At the PBE0-D3(BJ) level, gaseous ZnCl(OAc) shows a Zn-Cl bond length (central atom to ligand) of 2.083 Å, a shortest Zn-O bond length (center to ligand) of 2.000 Å, a d_max(Zn-O), center to ligand of 2.003 Å, an IAO atomic charge at the Zn center of 1.41 e and a Q_Bader of the central Zn of 1.23 e.
At the ωB97X-D3(BJ) level, gaseous ZnCl(OSiH3) (name: chloro(siloxo)zinc) shows a d(Zn–Cl) of 2.079 Å, a d(Zn–O) of 1.756 Å and a ∠Cl–Zn–O of 178 °.